Simulation summary

formula & space group & system & functional & mean outward NN displacement Δr around the defect [Å] & maximum change in position of a host atom [Å] \\
\hline
In2Al3N5 & R3m & neutral Al vacancy (site 2 of 3), 40-atom cell & r²SCAN & 0.230 & 0.292 \\